First-principles data

According to PET-MAD-S 1.6 (machine-learned potential), a neutral Se vacancy (next to 3 Sn) in PtSnSe4 [P-3m1] (24-atom cell, from the pure elements) (remark: doubtful: it includes the strain energy of another functional's geometry) has a defect formation enthalpy ΔHf of 1.58 eV. At the r2SCAN level, a neutral Ti vacancy (site 2 of 2) in Ti3WSi8 [C2] (36-atom cell) shows an average outward relaxation of the first-neighbor shell around the defect of -0.099 Å and a largest displacement magnitude among host-lattice atoms of 0.177 Å. At the PBEsol level, a neutral S vacancy (site 2 of 2) in a sheet of Al4TeSeS2 (32-atom cell) (remark: doubtful) shows an electron affinity χ of 4.31 eV. According to SevenNet-l3i5+D3(BJ) (machine-learned potential), MoV2WO10 [P-4] (remark: doubtful: it relaxed to a cell whose proportions differ from the given one's by over 8%) has a V/N of 13.1 Å3/atom. According to r2SCAN, a (100) film of VO2 (about 11 Å thick) has a density of states N(E) averaged over approximately EF ± 0.2 eV of 0.333 states/eV per atom, an electron spin polarization in an energy window around EF of 100 % and a maximum atom-resolved spin moment of 1.347 Bohr magnetons. At the vdW-DF2 level, a ZrHfO4(001) slab [P21/c] (8.0 Å film) shows an ionization potential of 6.49 eV. According to PBE+D3(BJ), a free-standing 2D crystal of In2SeS [R3m] (3 layers) (remark: doubtful) has an electron affinity χ of 5.04 eV. According to PBE, Fe2Co3Al [P4/mmm] has a net magnetization of 1.60 μ_B/atom. According to PBEsol, Ge on the B site in BPS4 [I-4] (1 in 5) has a ΔE_sub of 1.67 eV. According to optB88-vdW, a neutral Bi vacancy (site 2 of 3) in nevskite (BiSe) (36-atom cell, Bi-rich) (remark: doubtful: it includes the strain energy of another functional's geometry) has a defect formation enthalpy ΔHf of 1.24 eV. At the revTPSS level, W substituting for Fe in Li2FeTe2 [P-4m2] (25% W) (remark: not the ground state) shows a density of states N(E) averaged over approximately EF ± 0.4 eV of 0.465 states/eV per atom, an electron spin polarization in an energy window around EF of -92.30 %, a net spin magnetic moment per cell of 8 Bohr magnetons and a maximum atom-resolved spin moment of 3.218 Bohr magnetons. According to PW91, Sn2GeSi [R3m] (remark: doubtful: it includes the strain energy of another functional's geometry) has a ΔEf of 0.20 eV per atom.